Computed values

With DD-PBE0 on HSE06 geometries, we obtain for Si on Al's site next to Si on Al's site in theta-Al2O3 [C2/m] (charge +1, spin 1/2, on the Al site with 4 O at a mean 1.77 Å and the Al site with 4 O at a mean 1.77 Å, about Cs symmetry, nucleus: O with 1 Si at 1.71 Å and 3 Al at 2.00 to 2.06 Å, 1.71 Å from the atom with the most spin, mean of 2 alike) (remark: this charge is never the stable one) a ¹⁷O isotropic hyperfine coupling constant of -64.4 MHz, an anisotropic ¹⁷O hyperfine coupling constant b (A∥ = a + 2b) of -7.39 MHz, a ¹⁷O quadrupole coupling constant of -3.43 MHz and a net spin within the atom's Voronoi cell of 0.057 electrons. With r²SCAN on HSE06 geometries, we obtain for an Os-for-Hf substitution (Os_{Hf}) in m-hafnium dioxide (charge -1, spin 1/2, about C1 symmetry, nucleus: O with 3 Hf at 2.07 to 2.12 Å, 2.69 Å from the atom with the most spin) (remark: in a test radical the isotropic part was over 25% off the all-electron value) a ¹⁷O isotropic hyperfine coupling constant of -36.3 MHz and an anisotropic ¹⁷O hyperfine coupling constant b (A∥ = a + 2b) of -7.65 MHz. With DFT-HSE06, we obtain for Co on Zr's site in monoclinic ZrO2 [P21/c] (charge -2, spin 3/2, about C1 symmetry, nucleus: O with 2 Zr at 1.97 to 2.09 Å and 1 Co at 2.06 Å, 2.06 Å from the atom with the most spin) a ¹⁷O isotropic hyperfine coupling constant of -12.6 MHz, an anisotropic ¹⁷O hyperfine coupling constant b (A∥ = a + 2b) of -2.28 MHz, a ¹⁷O quadrupole coupling constant of 0.53 MHz, an EFG asymmetry parameter η of 0.70, a net spin within the atom's Voronoi cell of 0.040 electrons and a site-projected net spin of s character (PAW sphere) of 0.004 electrons. Calculations on the Ca–Ga complex (Ca_{Ga}–Ga_{i}) in monoclinic gallia (charge +1, spin 1/2, on the Ga site with 6 O at a mean 2.00 Å, about C1 symmetry, nucleus: O with 4 Ga at 1.90 to 2.11 Å, 2.92 Å from the atom with the most spin) with PBEsol on HSE06 geometries (remark: this charge is never the stable one) yield a ¹⁷O isotropic hyperfine coupling constant of -76.0 MHz, an anisotropic ¹⁷O hyperfine coupling constant b (A∥ = a + 2b) of -8.30 MHz, a ¹⁷O quadrupole coupling constant of -1.88 MHz and a net spin within the atom's Voronoi cell of 0.063 electrons. With r²SCAN on HSE06 geometries, we obtain for the Mg–Si complex (Mg_{Hf}–Si_{Hf}) in HZO [Pc] (polar orthorhombic phase, Hf and Zr in alternate (001) planes, charge -1, spin 1/2, about C1 symmetry, nucleus: O with 1 Hf at 2.04 Å, 1 Zr at 2.15 Å and 1 O at 2.34 Å, with the most spin) (remark: this charge is never the stable one; in a test radical the isotropic part was over 25% off the all-electron value) a ¹⁷O isotropic hyperfine coupling constant of -84.6 MHz and an anisotropic ¹⁷O hyperfine coupling constant b (A∥ = a + 2b) of -107 MHz. With DFT-HSE06, we obtain for a Tc-for-Si substitution (Tc_{Si}) in α-quartz silicon dioxide (charge -1, spin 2, about C2 symmetry, nucleus: O with 1 Si at 1.58 Å and 1 Tc at 1.96 Å, 1.96 Å from the atom with the most spin, mean of 2 alike) a ¹⁷O isotropic hyperfine coupling constant of -7.04 MHz, an anisotropic ¹⁷O hyperfine coupling constant b (A∥ = a + 2b) of -2.24 MHz, a ¹⁷O quadrupole coupling constant of -3.65 MHz, an EFG asymmetry parameter η of 0.49, a net spin within the atom's Voronoi cell of 0.158 electrons and a site-projected net spin of s character (PAW sphere) of 0.004 electrons.